monolayer HfSe2 on Td-WTe2 / r²SCAN+rVV10 with HSE06 band edges (remark: this method failed a lab check: a barrier's change between two contacts, against spectra) / n-SBH 0.224 eV / p-SBH 0.913 eV
RhGa/AlSb (001) stack / r²SCAN with HSE06 band edges (remark: this method failed its lab check) / n-SBH 1.02 eV / p-SBH 0.55 eV
Ti3AlC2/AlN (10-10) stack / r²SCAN with HSE06 band edges (remark: this method failed its lab check) / n-SBH 2.33 eV / p-SBH 3.28 eV
W2C (101) contact to Y2SiO5 (10-1) / r²SCAN+rVV10 with HSE06 band edges (remark: this method failed a lab check: a barrier's change between two metals on one substrate) / n-SBH 2.06 eV / p-SBH 4.50 eV